Simulation summary

At the HSE06 level, the complex formed by the hydrogen interstitial and a nitrogen substitutional on oxygen in hafnium oxide HfO2 (space group #29) (charge +1, spin 1/2, on the O site with 3 Hf at a mean 2.10 Å, about C1 symmetry, nucleus: Hf with 6 O at 2.03 to 2.25 Å and 1 N at 2.22 Å, 2.22 Å from the atom with the most spin) (remark: this charge is never the stable one; the electron may be partly the host's own; the isotropic part lacks core polarization) shows a ¹⁷⁷Hf HFC principal value Aii (lowest in magnitude) of -5.82 MHz, a ¹⁷⁷Hf A-tensor eigenvalue of intermediate magnitude of -8.00 MHz and a principal component of A(¹⁷⁷Hf) with the largest absolute value of -8.64 MHz.
According to HSE06, the complex formed by an yttrium substitutional on zirconium and a carbon substitutional on oxygen in hafnium zirconium oxide HfZrO4 (space group #7) (polar orthorhombic phase, Hf and Zr in alternate (001) planes, charge 0, spin 1/2, on the O site with 2 Hf and 1 Zr at a mean 2.11 Å, about C1 symmetry, nucleus: Hf with 6 O at 2.09 to 2.38 Å and 1 C at 2.21 Å, 2.21 Å from the atom with the most spin) (remark: this charge is never the stable one; the isotropic part lacks core polarization) has a ¹⁷⁷Hf HFC principal value Aii (lowest in magnitude) of 65.7 MHz, a ¹⁷⁷Hf A-tensor eigenvalue of intermediate magnitude of 66.8 MHz and a principal component of A(¹⁷⁷Hf) with the largest absolute value of 97.0 MHz.